| compound | space group | case | theory | remark | result |
|---|---|---|---|---|---|
| hexagonal GaN | - | Mn_Ga–Li_Ga, charge 0, spin 1, about Cs symmetry, nucleus: Ga with 4 N at 1.87 to 2.04 Å, 3.21 Å from the atom with the most spin, mean of 2 alike | HSE06 hybrid DFT | the isotropic part lacks core polarization | principal value of A(⁶⁹Ga) closest to zero 21.8 MHz; ⁶⁹Ga A-tensor eigenvalue of intermediate magnitude 22.1 MHz; largest-magnitude principal value of the ⁶⁹Ga hyperfine tensor 27.1 MHz |
| GaF3 (amorphous) | - | ligand transfer F* + Sn(acac)2 → acac* + SnF(acac), which hands acac to a top Ga atom (originally bonded to 5 F), 1.39 nm² cell | r²SCAN+rVV10 | not checked against measurements; one site of one small amorphous model | energy of the most strongly bound state found relative to the separated reactants -3.22 eV; reaction energy from the deepest bound state found to the separated products 2.03 eV |
| bixbyite In2O3 | #206 | H_i–Zn_In, in its lowest form at each charge | HSE06 hybrid DFT | not checked against measurements | formation energy change ΔE_form of the defect in charge state 0 for a -1.5% hydrostatic change in cell volume -25 meV; formation energy change ΔE_form of the defect in charge state 0 for a +1.5% hydrostatic change in cell volume 18 meV; ΔEf at -2% biaxial strain in the (001) plane, lowest-energy defect orientation, q = 0 -153 meV; ΔEf at +2% biaxial strain in the (001) plane, lowest-energy defect orientation, q = 0 -40 meV; formation energy at -1% strain under [110] uniaxial stress relative to the unstrained crystal, charge state 0, energetically most favourable orientation -38 meV; formation energy at +1% strain under [110] uniaxial stress relative to the unstrained crystal, charge state 0, energetically most favourable orientation -20 meV |
| amorphous In-Ga-O with In:Ga = 1:2 | - | hydroxyl's H at interstitial H (charge +1) | LAK on r²SCAN geometries | such values missed their lab check, which had only other elements; a learned potential made the glass; some sites aren't minima in HSE06; some sites include a lasting rearrangement of the glass | avg. absolute ²H QCC (C_Q, 32 sites) 0.224 MHz; ²H quadrupole coupling e²qQ/h (C_Q), smallest magnitude among 32 sites 0.157 MHz; maximum magnitude of the ²H quadrupolar coupling constant C_Q over 32 sites 0.288 MHz; 1σ scatter of absolute ²H C_Q values over 32 sites 0.041 MHz; average absolute quadrupolar coupling constant C_Q of H-2, 7 sites with its O bonded to 2 Ga 0.241 MHz; arithmetic mean of the ²H C_Q magnitudes at the 7 sites where the O carrying the H is bound to 2 In and 1 Ga 0.196 MHz |